Simulation summary

1. Ba2Sr (Cmcm, #63): r²SCAN+rVV10 density 3.33 g/cm³, cohesive energy 2.12 eV/atom